{"compound": "Si", "system": "Tc in an interstitial position, charge 0, spin 1/2, about D2d symmetry, nucleus: Si with 4 Si at 2.35 to 2.36 Å, 8.17 Å from the atom with the most spin, mean of 8 alike", "method": "hybrid DFT (HSE06)", "remark": "sensitive to the k-mesh; the isotropic part lacks core polarization", "eigenvalue of A(²⁹Si) closest to zero [MHz]": -2.80, "intermediate-magnitude principal value of the ²⁹Si hyperfine tensor [MHz]": -2.82, "largest-magnitude principal value of the ²⁹Si hyperfine tensor [MHz]": -3.64}